Simulation summary

SevenNet-l3i5 (machine-learned potential) run on TiAl2PbO6 (P4/mmm, #123) (remark: without LO-TO splitting) finished: maximum zone-center phonon frequency (no LO-TO splitting) = 969 1/cm
LDA run on Th2N2Te (I4/mmm, #139) (remark: without LO-TO splitting) finished: maximum zone-center phonon frequency (no LO-TO splitting) = 549 1/cm
WC run on Na3Cl2Br (Immm, #71) (remark: without LO-TO splitting) finished: maximum zone-center phonon frequency (no LO-TO splitting) = 197 1/cm
Stillinger-Weber (force field) run on hexagonal cadmium(II) selenide, uniaxial strain ∥ [0001]: +2% (remark: without LO-TO splitting) finished: maximum zone-center phonon frequency (no LO-TO splitting) = 257 1/cm
PBEsol run on collapsed tetragonal Fe2LaAs2 (remark: without LO-TO splitting) finished: maximum zone-center phonon frequency (no LO-TO splitting) = 329 1/cm
MACE-MPA-0 (machine-learned potential) run on Co3Pt2Fe2 (I4/mmm, #139) (remark: without LO-TO splitting) finished: maximum zone-center phonon frequency (no LO-TO splitting) = 248 1/cm
LDA run on CuZn2InSe4 (I-42m), at 2 GPa (remark: without LO-TO splitting) finished: maximum zone-center phonon frequency (no LO-TO splitting) = 244 1/cm
PET-MAD-S 1.6 (machine-learned potential) run on Ti3TaSi4 (Pmmm, #47) (remark: without LO-TO splitting) finished: maximum zone-center phonon frequency (no LO-TO splitting) = 408 1/cm
PBE run on lithium rubidium sulphate (P63, #173) (remark: without LO-TO splitting) finished: maximum zone-center phonon frequency (no LO-TO splitting) = 1118 1/cm
SevenNet-0 (machine-learned potential) run on Ge2Zn3As2O2 (I4/mmm, #139) (remark: without LO-TO splitting) finished: maximum zone-center phonon frequency (no LO-TO splitting) = 512 1/cm
PET-MAD-S 1.6 (machine-learned potential) run on ordered CuIn0.5Ga0.5O2 (P2/m, #10), uniaxial strain ∥ [100]: -1% (remark: without LO-TO splitting) finished: maximum zone-center phonon frequency (no LO-TO splitting) = 688 1/cm
PBEsol run on MoReO6 (P4mm, #99) (remark: without LO-TO splitting) finished: maximum zone-center phonon frequency (no LO-TO splitting) = 947 1/cm